{"compound": "the reaction SiH2Br2* → SiHBr2* + H* on Si-terminated ZrSi2(021) (axes c < a < b)", "method": "r2SCAN+rVV10//rev-vdW-DF2", "remark": "not checked against measurements", "reaction energy (each species adsorbed separately) [eV]": -1.42}
{"compound": "RuAl(110) with 4.0 F per nm² on its terrace", "system": "etch step *RuF2 + *F → RuF3(g) (the Ru is an adatom, and takes F from the terrace), 1.00 nm² cell", "method": "RPBE//r2SCAN+rVV10", "remark": "not checked against measurements; its electronic state is in doubt; r2SCAN+rVV10's magnetism here may be an artefact", "reaction energy (to the adsorbed products, before desorption) [eV]": 0.78, "reaction energy (to the adsorbed product in its lowest form found) [eV]": -0.09}